First-principles data

Compound & Space group & Case & Theory & Density of states within about 0.4 eV of the Fermi level [states/eV per atom] \\
\hline
TiZrPTe2 & - & neutral Te-on-P antisite (next to 4 Ti and 2 Zr) in a sheet, 20-atom cell & GGA-PBE & 0.501 \\
monoclinic hafnium disilicide & C2/c, No. 15 & bismuth incorporated on the silicon sublattice (BiSi) (next to 4 Hf and 4 Si), 1 of 20 replaced & PW91 & 0.292 \\
trigonal Hf$_{4}$TaS$_{6}$Te$_{4}$ & P$\bar{3}$m1, No. 164 & chlorine incorporated on the tellurium sublattice (ClTe) (site 2 of 2), 1 of 16 replaced & rev-vdW-DF2 & 0.360 \\
Si4CGe3 & R3m & neutral Si vacancy (site 1 of 4), 32-atom cell & DFT-LDA & 0.209 \\
CaF2-type cobalt disilicide & - & neutral nitrogen interstitial (N$_{i}$), 24-atom host supercell & GGA-PBEsol & 0.299 \\
rhombohedral BaTaO$_{3}$ & R$\bar{3}$m, No. 166 & - & GGA-PBEsol & 0.228 \\
trigonal NbWSe$_{2}$Te$_{2}$ & P3m1, No. 156 & neutral selenium-on-tungsten antisite (SeW), 24-atom host supercell & optB88-vdW & 0.620 \\
SnC & P3m1 & B substituting for C (site 1 of 3), 1 in 12 & GGA-PBE & 0.098 \\
tetragonal YInN$_{2}$ & P4/mmm, No. 123 & neutral yttrium self-interstitial (Y$_{i}$), 32-atom host supercell & GGA-PBE & 0.138 \\
WNbS2Se2 & P3m1 & Bi substituting for Se (next to 3 Nb), 12.5% Bi & r2SCAN meta-GGA & 0.258 \\
monoclinic TiMoAl$_{6}$ & C2/m, No. 12 & - & MS2 & 0.263 \\
trigonal Ti$_{3}$CN$_{2}$ & P$\bar{3}$m1, No. 164 & neutral nitrogen vacancy (VN), 24-atom host supercell & r²SCAN+D3(BJ) & 0.353 \\
orthorhombic cupric sulfide & Cmcm, No. 63 & - & GGA-PBE & 0.332 \\
orthorhombic TiTa$_{2}$Co$_{9}$ & Cmmm, No. 65 & - & WC & 1.190 \\
trigonal La$_{2}$Pd$_{2}$Pt$_{2}$Ga$_{3}$Al$_{3}$ & P$\bar{3}$m1, No. 164 & - & PW91 & 0.424 \\
orthorhombic Cu$_{12}$Sn$_{2}$SiGe & Fmm2, No. 42 & - & RPBE & 0.260 \\